First-principles data

| Formula | Case | Functional | Remark | Direction-averaged clamped-strain static permittivity | Static εr normal to the film (constant strain, C4 axis along the film normal) | Smallest principal component of the clamped static dielectric tensor | Median principal value of the static relative permittivity tensor, constant strain | Largest principal static εr at constant strain |
|---|---|---|---|---|---|---|---|---|
| tetragonal P42/nmc Hf0.5Zr0.5O2 with Ca substituting 3.12% of the cation sites and charge-compensating vacancies on 1.56% of the O sites | in-plane lattice fixed to the polar phase's (001) plane at -3% biaxial strain, most stable orientation of this phase, one Zr16Hf15CaO63 special quasirandom structure | r²SCAN | the same calculation in r2SCAN+rVV10 missed its lab check | 50.6 | 18.6 | 18.5 | 52.3 | 81.0 |